DFT results

Crystal & Case & Theory & Remark & G(product complex) − G(separated reactants) at 25 °C [kJ/mol] \\
\hline
cleavage of the Ta–O bond by aqueous F⁻ in the TaO(OH)$_2$-OTaO(OH)$_2$ cluster model of Ta$_2$O$_5$ & 6 further explicit waters, etchant at 1 mol/L, a path on which the metal first binds the new group & PBE0-D3(BJ)/SMD//B3LYP-D4 & this method missed its lab check; includes the metal's uptake of water; the metal may hold too few waters; forms with a further bridge, which can be much lower, were left out & -76.3 \\
Zr–O bond cleavage by HCl in the zirconium silicate cluster model Zr(OSiH$_3$)$_2$(OH)-OSiH$_3$ in aqueous solution & 3 further explicit waters, etchant at 1 mol/L, its parts already together, a path on which the metal first binds the new group & LC-ωPBE-D3(BJ)/SMD//B3LYP-D4 & this method missed its lab check; includes the metal's uptake of water; the metal may hold too few waters; forms with a further bridge, which can be much lower, were left out & -41.9 \\
H$_3$PO$_4$-mediated Si–N bond scission by water at the SiF$_2$-NH unit of the SiF$_2$NH(SiH$_2$NH) ring (silicon nitride cluster model, aqueous phase) & 3 further explicit waters, etchant at 1 mol/L, associative path & PBE0-D3(BJ)/SMD//B3LYP-D4 & this method missed its lab check & -108.7 \\
aqueous Si–F bond breaking by H2O with HF as promoter in Si(SiH$_3$)$_3$–F (cluster model for Si following halogen-based etching) & 3 further explicit waters, etchant at 1 mol/L, associative path & r²SCAN-D4/SMD//B3LYP-D4 & this method missed its lab check & 29.1 \\
the aqueous cleavage of the Si-N bond of Si(CH3)(NH2)2-NHSiH3 (a cluster model of SiCN) by H2PO4⁻ & 3 further explicit waters, etchant at 1 mol/L, associative path & PBE0-D3(BJ)/SMD//B3LYP-D4 & this method missed its lab check & -59.8 \\
aqueous-phase reaction of OH⁻ with Ge(GeH$_3$)(OH)$_2$-GeH$_3$ (Ge cluster model) that breaks the Ge-Ge bond & no further explicit waters, etchant at 1 mol/L, associative path & ωB97M-V/SMD//B3LYP-D4 & this method missed its lab check; with so few waters the separated reactants lie too high, so the etchant seems too reactive & -30.3 \\
cleavage of the B–O bond in the borosilicate glass model cluster B(OH)$_2$-OSi(OH)$_3$ by aqueous HF & 6 further explicit waters, etchant at 1 mol/L, associative path & ωB97M-V/C-PCM//B3LYP-D4 & this method missed its lab check & 15.3 \\
wet-etch step in which aqueous HF$_2$⁻ breaks the Si-O bond of the SiO$_2$ cluster model Si(OSiH$_3$)F$_2$-OSiH$_3$ & 4 further explicit waters, etchant at 1 mol/L, associative path & ωB97M-V/C-PCM//B3LYP-D4 & this method missed its lab check & -4.4 \\